rutile titanium dioxide in P4<sub>2</sub>/mnm / DFT-HSE06 / theoretical band gap E<sub>g</sub>: 3.38 eV [experiment: band gap 3.05 eV (rutile, crystalline)]
La<sub>3</sub>RhAu, (110)-oriented slab, about 12 Å thick (on the ordered crystal's own axes) / DFT-r2SCAN / electron work function: 2.83 eV
NbVI<sub>6</sub> in P-31m, neutral native vanadium interstitial, 24-atom cell / r2SCAN0 / net μ<sub>spin</sub> per cell: 7 μ_B / highest spin moment of any atom: 2.689 μ_B
W<sub>2</sub>CoPt in I4/mmm / DFT-r2SCAN / unit-cell parameter a: 3.763 Å / lattice parameter c: 7.976 Å
MgHg<sub>2</sub>STe<sub>2</sub> in Cm, point defect Hg<sub>Mg</sub><sup>×</sup>, 36-atom cell, from the pure elements / DFT-PBEsol / energy of formation: 1.59 eV
LiUN<sub>2</sub> in I4<sub>1</sub>/amd, (001)-oriented surface, 11.0 Å film / DFT-r2SCAN / net spin moment: 0.25 μB/atom
Ba<sub>2</sub>TeH<sub>2</sub> in I4/mmm / DFT-PBEsol / m<sub>e</sub>*: 0.41 m₀
MgFe<sub>3</sub>C in Pm-3m / PBEsol+SOC / net spin moment: 0.81 μB/atom
SrMg<sub>6</sub>Al<sub>2</sub> in P4/mmm / DFT-r2SCAN / N(E) within ~0.4 eV of E<sub>F</sub>: 0.372 states/eV per atom
TiPt<sub>3</sub> in I4/mmm, (100)-oriented surface, 3.9 Å film / DFT-r2SCAN / N(E) within ~0.2 eV of E<sub>F</sub>: 0.755 states/eV per atom
θ-Al<sub>2</sub>Cu in I4/mcm, (101)-oriented surface, 9.4 Å film / r2SCAN+D3(BJ) (remark: doubtful: it includes the strain energy of another functional's geometry) / surface energy per unit area: 1.53 J m⁻²
GaAl3N2As2 in P3m1, Ge substituting for As (next to 4 Al), 1 in 8 / DFT-r2SCAN / unit-cell parameter a: 3.533 Å / lattice parameter c: 11.98 Å / mean dopant–neighbour distance over the 4 closest atoms: 2.395 Å / change in average atomic volume: -0.317 %
Cs2Al2P2S in C2/m / SevenNet-l3i5 (machine-learned potential) / atomic volume: 29.1 Å^3/atom
Ga<sub>4</sub>N<sub>3</sub>P, (11-20)-oriented slab, about 8 Å thick (on the ordered crystal's own axes) / HSE12 / theoretical band gap E<sub>g</sub>: 1.55 eV
Fe<sub>4</sub>Pd<sub>4</sub>Ni in I4/mmm / DFT-PBEsol / net spin moment: 1.48 μB/atom
ZrVI6 in P-31m, Te substituting for I, 1 in 18 / rVV10 (remark: not the ground state) / net μ<sub>spin</sub> per cell: 8 μ_B / highest spin moment of any atom: 2.506 μ_B
hexagonal Ni<sub>3</sub>Sn / DFT-PBEsol / N(E) within ~0.2 eV of E<sub>F</sub>: 0.586 states/eV per atom
gamma-titanium aluminide in P4/mmm / HISS / N(E) within ~0.4 eV of E<sub>F</sub>: 0.523 states/eV per atom
InAl<sub>2</sub>P<sub>2</sub>Sb in Imm2, point defect Hg<sub>Al</sub> (next to 4 P), 1 in 10 / DFT-HSE06 / theoretical largest energy gap near the Fermi level: 0.889 eV / theoretical occupied-unoccupied gap: 0.000 eV
MnHfSb2 in P-3m1, (10-10) surface, 6.9 Å film / BLYP / net spin moment: 0.89 μB/atom
SrPd<sub>4</sub>Ag in F-43m, point defect Zr<sub>Sr</sub>, 1 in 4 / MS1 / N(E) within ~0.4 eV of E<sub>F</sub>: 0.633 states/eV per atom
Sr<sub>2</sub>Pt<sub>3</sub>AuAs<sub>4</sub> in P-4m2, point defect Sr<sub>Au</sub><sup>×</sup>, 40-atom cell, from the pure elements / PET-OMAD-S (machine-learned potential) / energy of formation: -0.15 eV
Al4PAsSb2 in R3m, neutral Al vacancy (next to 1 P and 3 Sb), 32-atom cell, from the pure elements / DFT (LDA) (remark: doubtful: it includes the strain energy of another functional's geometry) / energy of formation: 2.62 eV
FeCo4Ga5 in P4/mmm / DFT-PBEsol / bulk modulus: 201 GPa
Ti6C3N2 in C2/m, O substituting for C (site 1 of 2), 1 in 9 / DFT-HSE06 / N(E) within ~0.4 eV of E<sub>F</sub>: 0.268 states/eV per atom
Pd<sub>3</sub>Se<sub>2</sub> in Cmcm, point defect S<sub>Se</sub> (8-fold site), 1 in 12 / r2SCAN+SOC / N(E) within ~0.4 eV of E<sub>F</sub>: 0.592 states/eV per atom
Au<sub>6</sub>GeBi<sub>2</sub> in P-3m1 / PET-OMat-S (machine-learned potential) (remark: doubtful: it relaxed to a cell whose proportions differ from the given one's by over 8%) / Voigt–Reuss–Hill shear modulus: 7.76 GPa / Young's modulus E in the Hill approximation: 22.69 GPa / elastic tensor component C<sub>11</sub>: 124.7 GPa / elastic tensor component C<sub>12</sub>: 93.58 GPa / elastic tensor component C<sub>13</sub>: 86.07 GPa / elastic tensor component C<sub>33</sub>: 103.4 GPa
nickel perrhenate (NiRe<sub>2</sub>O<sub>8</sub>) in P-3m1, point defect W<sub>Re</sub>, 1 in 6 / r2SCAN+rVV10 / net μ<sub>spin</sub> per cell: 7 μ_B / highest spin moment of any atom: 1.821 μ_B
Pd<sub>5</sub>CdP in P4/mmm, point defect Se<sub>P</sub>, 1 in 4 / DFT (LDA) / N(E) within ~0.4 eV of E<sub>F</sub>: 0.391 states/eV per atom
CdO in Fm-3m, (001) surface, 21.2 Å film / DFT-PBEsol (remark: doubtful: two programs disagree under PBEsol) / absorbed-to-incident intensity ratio I<sub>abs</sub>/I<sub>0</sub> at 589 nm (free-standing film): 6.741 %
NbFeP in Pnma, (010)-oriented surface, 3.6 Å film / DFT-PBEsol / electron work function: 4.41 eV
Cs<sub>2</sub>KInBr<sub>4</sub> in I4/mmm / r2SCAN-L (remark: doubtful: the cell and its end members may not have kept one structure) / alloy formation enthalpy from the I4/mmm parent compounds K<sub>3</sub>InBr<sub>4</sub> and Cs<sub>3</sub>InBr<sub>4</sub>: 25.83 meV/atom